DFT results

formula  symmetry  case  method  remark  result
ZnS  F-43m  slip by 1/6[11-2] on (111), in the glide set, under 3% compressive strain along the plane's normal, counting the work against that constant stress  r2SCAN  not checked against measurements  unstable stacking fault energy γ_usf with relaxation only normal to the slip plane 896 mJ/m²; normalised shear displacement at the peak of the γ-line, out-of-plane relaxation only 0.5; τ_max (relaxed only along the normal) 13.52 GPa; generalised stacking fault energy at complete slip, with relaxation restricted to the normal direction 22.0 mJ/m²
monoclinic arsenic triselenide  C2/m  point defect Si_{As}, 4i site, CN = 6 (Se), mean d = 2.68 Å  DD-RSH-CAM  -  nearest-neighbour Si–Se distance, charge state +1 2.40 angstrom; off-centre displacement of the Si atom at charge +1 0.08 angstrom; nearest-neighbour Si–Se distance, charge state 0 2.44 angstrom; off-centre displacement of the Si atom at charge 0 0.08 angstrom
wurtzite AlN with Y on 8.33% of the cation sites, with the dopants filling whole columns along c  -  stress-free, Al44Y4N48 cell, single domain  PBEsol  the same calculation in r2SCAN+rVV10 missed its lab check  piezoelectric charge constant d33 7.0 pm/V; piezoelectric charge constant d31 -3.0 pm/V; piezoelectric charge constant d15 -4.0 pm/V; effective piezoelectric coefficient d33,f of a clamped film along c 5.03 pm/V
gas-phase reaction SiCl(CH3)3 + Si(O)(OSiH3)3 → SiCl(CH2)(CH3)2 + Si(OH)(OSiH3)3  -  second reactant: a molecular model of a non-bridging oxygen, which is an Si-O radical; surface modeled: silica  ωB97X-D3(BJ)  -  molar activation entropy from infinitely separated reactants along the doublet reaction path at 1 bar and 298 K -209.7 J/(mol K); vibrational zero-point component of Δ‡H on the doublet PES referenced to the separated reactants -6.2 kJ/mol
rs-Al0.67Sc0.33N with 16.7 cation% Y  -  fully relaxed, single Al24Sc16Y8N48 SQS  r2SCAN  the same calculation in r2SCAN+rVV10 missed its lab check  E − E_wz 139.3 meV per formula unit
Si-terminated C54-TiSi2(111) with an adlayer of Ti atoms  -  cell cross-section 1.36 nm^2  rev-vdW-DF2  not checked against measurements; the surface itself rearranges; lies above a mixture of thinner and denser layers in rev-vdW-DF2; the program warned about an electronic state; may be far too high, as forms that rebuild the surface were set aside  average formation energy per adsorbate with respect to solid Ti, 5.9 adsorbates/nm² -0.13 eV
gas-phase reaction InMe2(iPr) → InMe2 + iPr  -  -  PBE0-D3(BJ)  -  length of the In-C bond to the dissociating ligand before dissociation 2.191 angstrom; summed Wiberg-Mayer bond order to the departing ligand 0.79; relaxed bond stiffness (inverse compliance) of the bond being cleaved 169 N/m; QTAIM charge of the leaving ligand in the reactant -0.39 e; vertical electronic dissociation energy (unrelaxed fragments) 259 kJ/mol
gaseous Bi(OMe)⁻  -  doublet, anion of: methoxobismuth  ωB97X-D3(BJ)  -  E_ZPE 1.090 eV; lowest harmonic wavenumber ν̃_min 102 cm-1; largest harmonic wavenumber 2970 cm-1
rutile TiO2  -  (001) film at +1% biaxial strain, space group P42/mnm, the ideal rutile cell's axes a ≤ b, single domain at 0 K and fixed strain  LDA  the same calculation in r2SCAN+rVV10 missed its lab check; undoped rutile TiO2 comes out much too soft  orientationally averaged static dielectric constant 365; static relative permittivity along the film normal 520; static κ along the a axis 289; total (electronic + ionic) dielectric constant along b 289; static dielectric constant along c 520
the reaction CHCO* → CH* + CO* on Ru(0001)  -  -  RPBE//rev-vdW-DF2  not checked against measurements  reaction energy with each species adsorbed separately -1.11 eV
Pca2₁ ZrO2 with 3.12% Ti on the cation sites  -  fully relaxed, single Zr31TiO64 SQS  HSE06  not checked against measurements  average high-frequency dielectric constant ε_∞ 4.72
gaseous RhMe(CO)3⁻  -  doublet, anion of: tricarbonyl(methyl)rhodium  ωB97X-D3(BJ)  -  net atomic charge of rhodium in the Hirshfeld scheme 0.05 e; Hirshfeld charge of the methyl ligand -0.31 e; Hirshfeld q_min(CO ligand) -0.25 e; most positive Hirshfeld charge on a single CO ligand -0.23 e; Hirshfeld spin population on the Rh atom 0.14; integrated Hirshfeld spin density on the methyl group 0.05